Calculated properties

We ran EAM (force field) on cubic Mo3Ta (Fm-3m) and found that its GH is 108.5 GPa, its Hill-averaged Young's modulus is 285.3 GPa, its elastic constant C11 is 403.6 GPa, its elastic constant C12 is 183.7 GPa, its elastic constant C44 is 107.5 GPa and its Poisson's ratio (Hill) is 0.315.

When trigonal In2Sn7 (P-31m) is calculated with MACE-MPA-0 (machine-learned potential), the GH is 6.43 GPa, the Hill-averaged Young's modulus is 18.38 GPa, the elastic constant C11 is 57.95 GPa, the elastic constant C12 is 38.60 GPa, the elastic constant C13 is 34.99 GPa and the elastic constant C33 is 61.91 GPa.

When trigonal Ac2H2SeTe (P-3m1) (on the lattice of Ac2SeTeF2) is calculated with r2SCAN, the GH is 37.36 GPa, the Hill-averaged Young's modulus is 90.41 GPa, the elastic constant C11 is 105.4 GPa, the elastic constant C12 is 27.77 GPa and the elastic constant C13 is 27.22 GPa.

When ScAlTa2O8 (P2) is calculated with MACE-MPA-0 (machine-learned potential), the GH is 80.79 GPa, the Hill-averaged Young's modulus is 212.1 GPa, the Poisson's ratio (Hill) is 0.313, the vL (polycrystal) is 6.532 km s⁻¹, the transverse elastic wave velocity in the polycrystal is 3.409 km s⁻¹ and the Debye characteristic temperature from elastic data is 507.8 K.

When monoclinic BaP2O6 (barium metaphosphate) (C2/c) is calculated with SevenNet-0 (machine-learned potential), the GH is 34.82 GPa, the Hill-averaged Young's modulus is 87.77 GPa, the Poisson's ratio (Hill) is 0.260, the vL (polycrystal) is 5.105 km s⁻¹, the transverse elastic wave velocity in the polycrystal is 2.906 km s⁻¹ and the Debye characteristic temperature from elastic data is 406.8 K.

When trigonal AgIrRu4 (P3m1) is calculated with MACE-MPA-0 (machine-learned potential), the GH is 121.7 GPa, the Hill-averaged Young's modulus is 314.8 GPa, the elastic constant C11 is 521.1 GPa, the elastic constant C12 is 181.7 GPa, the elastic constant C13 is 130.9 GPa and the elastic constant C33 is 390.4 GPa.

When cubic CrMn2Ni (Fm-3m) is calculated with PET-OMat-S (machine-learned potential) (remark: doubtful: the cell is unstable against strain in DFT), the GH is 47.97 GPa, the Hill-averaged Young's modulus is 128.9 GPa, the elastic constant C11 is 159.2 GPa, the elastic constant C12 is 126.4 GPa, the elastic constant C44 is 94.60 GPa and the Poisson's ratio (Hill) is 0.344.

When Ni3Zn2Sn (P-3m1) is calculated with PET-OMat-S (machine-learned potential), the GH is 27.05 GPa, the Hill-averaged Young's modulus is 76.08 GPa, the elastic constant C11 is 211.9 GPa, the elastic constant C12 is 106.9 GPa, the elastic constant C13 is 90.98 GPa and the elastic constant C33 is 218.4 GPa.

We ran MACE-MPA-0 (machine-learned potential) on rhombohedral AlLiO6Pb2 (R3) and found that its GH is 58.36 GPa, its Hill-averaged Young's modulus is 141.5 GPa, its elastic constant C11 is 192.7 GPa, its elastic constant C12 is 69.36 GPa, its elastic constant C13 is 29.57 GPa and its elastic constant C33 is 124.5 GPa.

We ran PET-OMat-S (machine-learned potential) on orthorhombic B4Co2Cr (Immm) and found that its GH is 167.4 GPa, its Hill-averaged Young's modulus is 424.6 GPa, its Poisson's ratio (Hill) is 0.268, its vL (polycrystal) is 8.952 km s⁻¹, its transverse elastic wave velocity in the polycrystal is 5.039 km s⁻¹ and its Debye characteristic temperature from elastic data is 846.5 K.

When monoclinic InNi3Sn3 (Cm) is calculated with MACE-MPA-0 (machine-learned potential), the GH is 41.58 GPa, the Hill-averaged Young's modulus is 108.2 GPa, the Poisson's ratio (Hill) is 0.301, the vL (polycrystal) is 4.177 km s⁻¹, the transverse elastic wave velocity in the polycrystal is 2.228 km s⁻¹ and the Debye characteristic temperature from elastic data is 281.1 K.

When orthorhombic Cu3GaPd4 (Cmmm) (Cmmm order with 42% unlike pairs) is calculated with PET-MAD-S 1.6 (machine-learned potential), the GH is 37.44 GPa, the Hill-averaged Young's modulus is 103.0 GPa, the highest phonon frequency at q = 0 for the cell used in the calculation is 229.1 1/cm, the energy relative to the ordered I4/mmm structure is 4.361 meV atom⁻¹, the Poisson's ratio (Hill) is 0.376 and the vL (polycrystal) is 4.213 km s⁻¹.

We ran rVV10 on Bi2Se2Te (Pm) and found that its GH is 19.82 GPa, its Hill-averaged Young's modulus is 50.11 GPa and its Poisson's ratio (Hill) is 0.264.

When tetragonal CrNi5 (P4/mmm) is calculated with MEAM (force field), the GH is 82.09 GPa, the Hill-averaged Young's modulus is 214.5 GPa, the elastic constant C11 is 324.3 GPa, the elastic constant C12 is 79.72 GPa, the elastic constant C13 is 152.9 GPa and the elastic constant C33 is 246.2 GPa.

When cubic CrFe2Mn (Fm-3m) is calculated with MACE-MPA-0 (machine-learned potential), the GH is 79.13 GPa, the Hill-averaged Young's modulus is 193.2 GPa, the elastic constant C11 is 159.3 GPa, the elastic constant C12 is 93.43 GPa, the elastic constant C44 is 140.3 GPa and the Poisson's ratio (Hill) is 0.221.

When La2AgSb2O (C2/m) is calculated with SevenNet-0 (machine-learned potential), the GH is 17.12 GPa, the Hill-averaged Young's modulus is 46.20 GPa, the Poisson's ratio (Hill) is 0.350, the vL (polycrystal) is 3.306 km s⁻¹, the transverse elastic wave velocity in the polycrystal is 1.589 km s⁻¹ and the Debye characteristic temperature from elastic data is 178.8 K.

We ran MACE-MPA-0 (machine-learned potential) on tetragonal Ag2AlGaS4 (I-42m) and found that its GH is 20.23 GPa, its Hill-averaged Young's modulus is 54.61 GPa, its elastic constant C11 is 70.94 GPa, its elastic constant C12 is 51.25 GPa, its elastic constant C13 is 53.02 GPa and its elastic constant C33 is 94.87 GPa.

When rhombohedral LuO3Sc (R-3c) is calculated with SevenNet-l3i5+D3(BJ) (machine-learned potential), the GH is 40.73 GPa, the Hill-averaged Young's modulus is 111.2 GPa, the elastic constant C11 is 253.3 GPa, the elastic constant C12 is 207.1 GPa, the elastic constant C13 is 72.43 GPa and the elastic constant C33 is 147.8 GPa.

We ran PET-OMAD-S (machine-learned potential) on monoclinic CuLiSnTe3 (P21/m) and found that its GH is 14.91 GPa, its Hill-averaged Young's modulus is 38.66 GPa, its Poisson's ratio (Hill) is 0.297, its vL (polycrystal) is 2.909 km s⁻¹, its transverse elastic wave velocity in the polycrystal is 1.564 km s⁻¹ and its Debye characteristic temperature from elastic data is 175.5 K.

When tetragonal BrCl5Cs2Pb (I4mm) is calculated with r2SCAN, the GH is 6.36 GPa, the Hill-averaged Young's modulus is 16.18 GPa, the elastic constant C11 is 20.85 GPa, the elastic constant C12 is 5.45 GPa and the elastic constant C13 is 9.00 GPa.

We ran PBEsol on tetragonal Cs2F4Ni (I4/mmm) and found that its GH is 16.35 GPa, its Hill-averaged Young's modulus is 42.49 GPa, its highest phonon frequency at q = 0 for the cell used in the calculation is 404.6 1/cm, its largest on-site spin moment is 1.566 Bohr magnetons, its Poisson's ratio (Hill) is 0.299 and its vL (polycrystal) is 3.287 km s⁻¹.

When cubic BaTiSe3 (barium titanium selenide) (Pm-3m) is calculated with HISS, the GH is 35.55 GPa, the Hill-averaged Young's modulus is 91.57 GPa, the elastic constant C11 is 114.0 GPa, the elastic constant C12 is 51.07 GPa, the elastic constant C44 is 38.57 GPa and the Poisson's ratio (Hill) is 0.288.

When Cs2UO4 (Cmmm) is calculated with SevenNet-l3i5 (machine-learned potential), the GH is 14.80 GPa, the Hill-averaged Young's modulus is 37.70 GPa, the Poisson's ratio (Hill) is 0.273, the vL (polycrystal) is 3.133 km s⁻¹, the transverse elastic wave velocity in the polycrystal is 1.750 km s⁻¹ and the Debye characteristic temperature from elastic data is 191.3 K.

When rhombohedral CaI6Li2Mg (R3) is calculated with r2SCAN, the GH is 10.91 GPa, the Hill-averaged Young's modulus is 28.01 GPa, the elastic constant C11 is 34.99 GPa, the elastic constant C12 is 13.73 GPa and the elastic constant C13 is 14.60 GPa.

We ran PET-OMat-S (machine-learned potential) on orthorhombic FeRb2Se2 (Ibam) and found that its GH is 9.02 GPa, its Hill-averaged Young's modulus is 23.22 GPa, its Poisson's ratio (Hill) is 0.286, its vL (polycrystal) is 2.791 km s⁻¹, its transverse elastic wave velocity in the polycrystal is 1.527 km s⁻¹ and its Debye characteristic temperature from elastic data is 158.0 K.

We ran SevenNet-l3i5 (machine-learned potential) on tetragonal PdSi2Ta2 (P4/mbm) and found that its GH is 56.97 GPa, its Hill-averaged Young's modulus is 155.1 GPa, its elastic constant C11 is 261.0 GPa, its elastic constant C12 is 138.1 GPa, its elastic constant C13 is 172.9 GPa and its elastic constant C33 is 199.1 GPa.

We ran PET-OMAD-S+D3(BJ) (machine-learned potential) on KNa4Cl5 (Immm) and found that its GH is 15.31 GPa, its Hill-averaged Young's modulus is 38.58 GPa, its Poisson's ratio (Hill) is 0.260, its vL (polycrystal) is 4.557 km s⁻¹, its transverse elastic wave velocity in the polycrystal is 2.596 km s⁻¹ and its Debye characteristic temperature from elastic data is 304.1 K.

We ran AM05 on cubic Be4FeGe (F-43m) and found that its GH is 101.8 GPa, its Hill-averaged Young's modulus is 251.5 GPa, its elastic constant C11 is 357.5 GPa, its elastic constant C12 is 59.16 GPa, its elastic constant C44 is 78.42 GPa and its Poisson's ratio (Hill) is 0.236.

When monoclinic Sb2S3 (diantimony trisulfide) (P21/m) is calculated with PBEsol, the GH is 15.81 GPa, the Hill-averaged Young's modulus is 39.80 GPa, the Poisson's ratio (Hill) is 0.259, the vL (polycrystal) is 3.369 km s⁻¹ and the transverse elastic wave velocity in the polycrystal is 1.922 km s⁻¹.

When cubic AuRuSc2 (Pm-3m) is calculated with PET-OMAD-S (machine-learned potential), the GH is 48.49 GPa, the Hill-averaged Young's modulus is 129.1 GPa, the highest phonon frequency at q = 0 for the cell used in the calculation is 306.2 1/cm, the energy relative to the ordered Fm-3m structure is -54.43 meV atom⁻¹, the Poisson's ratio (Hill) is 0.331 and the vL (polycrystal) is 4.532 km s⁻¹.

When orthorhombic Co3Fe2NiPt2 (Amm2) is calculated with PET-OMat-S (machine-learned potential), the GH is 59.40 GPa, the Hill-averaged Young's modulus is 161.5 GPa, the Poisson's ratio (Hill) is 0.360, the vL (polycrystal) is 4.694 km s⁻¹, the transverse elastic wave velocity in the polycrystal is 2.196 km s⁻¹ and the Debye characteristic temperature from elastic data is 317.8 K.

We ran PET-OMAD-S (machine-learned potential) on tetragonal CdHg4S5 (I-4) and found that its GH is 14.69 GPa, its Hill-averaged Young's modulus is 40.69 GPa, its elastic constant C11 is 74.54 GPa, its elastic constant C12 is 48.43 GPa, its elastic constant C13 is 54.05 GPa and its elastic constant C33 is 68.82 GPa.